Computed values

Crystal	Space group	System	Method	Remark	Result
lone platinum adatom on otherwise adsorbate-free β-Si3N4(0001)	-	-	r2SCAN+rVV10	this method missed its lab check on barriers; the surface is metastable, as it has a lower form	ΔE_hop, easy direction 2.290 eV
Cu adatom on free-standing monolayer 2H-WSe2	-	-	rev-vdW-DF2	-	lowest-energy charge state for a mid-gap Fermi level 0.00 e
O vacancy with added 2 H near the interface of HfO2 on Si(001)	-	0.3 Å into the amorphous HfO2 from interface 1, the upper (001) face of Si against HfO2	HISS	one site in one model; one charge is only metastable; the passivant doesn't stay bonded at the defect; its depth differs with its charge; the same calculation in HSE06 missed its lab check	E(+3/+2) − EV, with EV of Si -0.16 eV; E(+2/+1) − EV, with EV of Si 2.30 eV
3C-SiC	-	tin substituting for carbon	DD-RSH-CAM	-	highest thermodynamically stable charge state 3 e; lowest stable net charge 0.00 e
gas-phase insertion transition state [HfF4···SiH2]‡ leading to Hf(SiH2F)F3	-	step 2 of 2 on the singlet surface	ωB97X-D3(BJ)	-	absolute value of the imaginary frequency 101 1/cm; Hirshfeld charge of the first reactant fragment -0.10 e
[Ga(C2H3N)(H2O)5]³⁺ complex in water	-	octahedral, singlet, ligand bound by 1 N; ligand, in any protonation state: acetonitrile	ωB97M-V/SMD//B3LYP-D4 with 12 explicit outer waters	a structure keeps a stray imaginary mode	combined IAO charge of all outer-sphere H2O molecules 0.84 e
bare TiN(100) surface	-	reaction MoO2Cl2 → MoO2Cl* + Cl* at a full inhibitor layer of pyridine (bound by pyridine → C5H4N* + ½ H2; 4.5 per nm²), less one molecule per cell,, 1.78 nm² surface unit cell	optB88-vdW//r2SCAN+rVV10	not checked against measurements	reaction energy from the separated reactants to the adsorbed products -1.79 eV
Cu3Sn	P63/mmc	-	RPBE + Boltzmann transport	the same calculation in r2SCAN missed its lab check	a-axis electron mean free path at 295 K, ρλ/ρph 11.9 nm; phonon-limited electron mean free path at 295 K along the c axis, calculated as ρλ divided by the phonon-limited resistivity 13.5 nm; current-weighted electron mean free path along the a axis at 295 K 12.3 nm; current-weighted electron mean free path along the c axis at 295 K 14.2 nm